Simulation summary

PBEsol on HSE06 geometries gives the S$_{\mathrm{Si}}$–Au$_{\mathrm{Si}}$ pair in silicon (charge 0, spin 1/2, about Cs symmetry, nucleus: S with 3 Si at 2.31 Å and 1 Au at 2.77 Å, part of the defect, 2.77 Å from the atom with the most spin) a ³³S nuclear quadrupole coupling constant of 19.6 MHz and a net spin within the atom's Voronoi cell of 0.013 electrons.